{"compound": "Ti6Al2O", "space_group": "Fm-3m", "system": "Mo substituting for Ti, 1 in 24", "method": "PET-MAD-S 1.6 (machine-learned potential)", "substitution energy E_sub [eV]": 0.50}